Calculated properties

[r²SCAN+U] TlV(SO4)2 (space group P-3, #147): m_e* (∥ ab) = 6.5 m₀
[r²SCAN+rVV10] Fr2PdTe2 (space group Immm): electron effective mass along a = 0.46 m₀, electron effective mass along b = 0.63 m₀, conduction-band effective mass along c = 2.0 m₀
[r²SCAN] orthorhombic La2Ti2O7 (space group Cmc2_1, #36): electron effective mass along a = 0.91 m₀, conduction-band effective mass along c = 3.3 m₀, electron effective mass along b = 10 m₀
[r²SCAN] NaCa2ReO6 (space group P2_1/c, #14): electron effective mass along b = 1.6 m₀, electron m* at 10° relative to the a axis = 1.6 m₀, electron effective mass at 10° from the normal to the ab plane = 2.8 m₀
[r²SCAN] beta-BaP2O6: electron effective mass along b = 0.48 m₀, electron effective mass along a = 0.49 m₀, conduction-band effective mass along c = 0.53 m₀
[r²SCAN+rVV10] KNaAgP (space group P2_1/m, #11): electron effective mass along b = 0.14 m₀, m_e* at 9° from c = 0.68 m₀, effective mass of electrons at an angle of 9° to the normal of the (100) plane = 0.84 m₀
[r²SCAN+rVV10] Na2Ir(OH)6 (space group P-1, #2): electron effective mass at 16° from [10−1] = 25 m₀
[r²SCAN+rVV10] Tl2Ag2UTe4 (space group C2/m, #12): effective mass of electrons at an angle of 9° to the normal of the (100) plane = 1.9 m₀, m_e* at 9° from c = 3.6 m₀, electron effective mass along b = 4.5 m₀